Within HISS, TiHf$_{3}$Te$_{8}$ (R$\bar{3}$m, No. 166) is found to have a DOS within ~0.4 eV of E$_{F}$ of 0.117 states/eV per atom.